Calculations on W substituting for Al at the Σ3 (112)[1-10] symmetric tilt grain boundary in NiAl with the CsCl structure (A = 0.80 nm² per solute) with DFT-r2SCAN (remark: not checked against measurements) yield a segregation energy from a substitutional site in bulk NiAl (negative if bound) (most stable site) of -0.15 eV.